Simulation summary

compound, system, method, remark, conduction band offset (GaSe-type AlS's edge minus the polar layer's) [eV], conduction band edge of GaSe-type AlS relative to the vacuum below the polar layer [eV]
monolayer GaSe-type AlS on a polar α-In₂Se₃-type Ga₂S₃ monolayer, "1×1 on 1×1 cells, the polar layer strained to fit, the polar layer's dipole towards GaSe-type AlS, which lies on its fourfold side", rev-vdW-DF2, not checked against measurements, -0.619, -5.775